Simulation summary

Formula, Symmetry, Functional, Average energy of the polar longitudinal-optic modes [meV]
monoclinic Na2Sb4O7, "C2/c, #15", DFT (r2SCAN), 42
Ag2Sc2HfS6, P-31m, DFT (r2SCAN), 33
rhombohedral HoNaS2, "R-3m, #166", DFT (r2SCAN), 38
monoclinic CdAg2SiTeS3, "Cm, #8", DFT (r2SCAN), 28
spinel zinc aluminum selenide, -, DFT (r2SCAN), 41
monoclinic Sn3S4, "C2/m, #12", r2SCAN+rVV10 and r2SCAN, 25
Ba3ZnTa2O9, P-3m1, DFT (r2SCAN), 68
MgTiNi2Sb2, I-42d, DFT (r2SCAN), 32